Compound & System & Theory & Relaxation volume (charge state +1, electron reservoir at the VBM) [Å^3] & Defect relaxation volume in charge state +1 at EF = E_CBM [Å^3] & Rate of change of the formation energy with equibiaxial tensile strain in (001), charge +1, Fermi level at the top of the valence band [meV/%] & Minimum ∂E_form/∂ε over orientations, uniaxial tension along [110] with lateral relaxation, charge state +1, Fermi level at Ev [meV/%] & max ∂E_form/∂ε for [110] uniaxial stress, tension positive, maximum taken over orientations, charge state q = +1, εF = VBM [meV/%] \\
\hline
zinc-blende gallium monoarsenide & As-C pair (As_{Ga}–C_{As}), in its lowest form at each charge & r2SCAN & -23.2 & -5.5 & 120 & 57 & 61 \\